Calculated properties

Sc₄Zr₉S₂₄ (C2/m) by r²SCAN+rVV10 => volume 23 Å³/atom
AgZn₂GaSe₄ (I-42m), face: (1 1 2) by r²SCAN+rVV10, with faces that a learned potential relaxed and DFT didn't => formation energy of a 5 nm particle, from slabs that a learned potential relaxed and DFT didn't -0.562 eV per atom
Li₈Ca(101) (I4/mmm) by r²SCAN => work function 2.9 eV
YZr₂VO₈ (I-4) by HSE06 => calculated band gap 3.8 eV
LaHf₂N₃ (P-3m1) by r²SCAN => shear modulus 147 GPa, Young's modulus 356 GPa
Nb₂N₃ (Pnma) by r²SCAN => volume 10 Å³/atom
Li₈ThO₆(2-1-13) (R-3) by r²SCAN => surface energy 0.7 J/m2
Zr₁₂Au₄C₉Sb₆(0001) (P-31m) by r²SCAN => surface energy 0.1 J/m2
Cr₅IrTa₆O₂₄ (P2/m) by r²SCAN+U (remark: the magnetic order is undecided) => net moment 0.1 μB/atom
Cs20ReAs3S16F8 (Amm2) by r²SCAN => volume 37 Å³/atom
PrNi₂Sb₂(100) (P4/nmm), no spin by r²SCAN => surface energy 0.9 J/m2
Th₂Pd₂Sn (P4/mbm) by LDA => density 11.65 g/cm³, energy above competing phases -52 meV/atom, states at Fermi level 0.48 per eV per atom
BaMo2S3 (P-1) by r²SCAN => density 4.44 g/cm³, cohesive energy 4.92 eV/atom
GaAlAs₂O₈(010) (P-1) by r²SCAN => semilocal ionisation energy 9.19 eV, semilocal electron affinity 6.24 eV
Cu₂Ga₂W₃MoO₁₆ (P1) by a search for surface states (r²SCAN) (remark: may differ on a face or cut of like energy; a learned potential puts a cut that couldn't be used 0.27 J/m² lower) => calculated part of the gap that surface states fill 0.00 eV, calculated reach of filled surface states into the gap 0.00 eV, calculated reach of empty surface states into the gap 0.00 eV
ScSiSe(001) (P4/nmm) by r²SCAN (remark: on (001), next to Sc and Se) => barrier to splitting gaseous H2 in r2SCAN 2.07 eV, transition-state energy for splitting H2 in r2SCAN 2.07 eV, energy of H2's fragments side by side in r2SCAN 1.88 eV
Au3Ti6N4 (P3m1) by r²SCAN (remark: the magnetic order is undecided) => largest atomic moment 0.63 μB, magnetisation 0.00 T, size of the spin polarisation at Fermi level 0.00 %, lead of parallel spins over the best other order -1 meV per magnetic atom
CaMnSiO5 (C2/c) by r²SCAN => largest atomic moment 2.34 μB, magnetisation 0.00 T, lead of parallel spins over the best other order -47 meV per magnetic atom
GdHS(11-22) (P-6m2) by r²SCAN => surface energy 1.1 J/m2
Mn₂InN (P6₃/mmc) by PBEsol => volume 12 Å³/atom
RbKCuVSe4 (C2/c) by r²SCAN+rVV10 => calculated band gap 1.2 eV
TaBO₄ (tantalum borate) (I4₁/amd), start: r²SCAN by G₀W₀@r²SCAN => least direct gap by G0W0 from r2SCAN 5.69 eV, excess of the least direct gap over the band gap by G0W0 from r2SCAN 0.06 eV
RuTa₄N₃(10-10) (P-6m2) by r²SCAN => surface energy 2.6 J/m2
Sn₂TeSe₃ (R-3m) by HSE06 => calculated band gap 0.2 eV
InGeAsO₆ (P321) by r²SCAN+rVV10 => mean electron mass 0.25 m_e
BaNb₃O₆(001) (Immm) by r²SCAN => work function 2.2 eV
KNi₂O₄ (R-3m) by r²SCAN+U => calculated least direct gap 0.38 eV
NbMo₂O₃ (P4/mmm) by PBEsol => shear modulus 119 GPa, Young's modulus 314 GPa
Ni₆Ir₁₅Pt₄Ga₂ (C2/m) by r²SCAN => volume 14 Å³/atom
Nb₄XeF₂₂ (P1) by HSE06 => calculated least direct gap 5.20 eV
Au₃NbTe₄(100) (P-43m) by r²SCAN+rVV10 (remark: may be polar) => surface energy 0.5 J/m2
NaInP₂S₆ (R3) by derived from HSE06, and from the study of doping limits (r²SCAN+rVV10, against HSE06's band edges) => span between the two doping limits 1.30 eV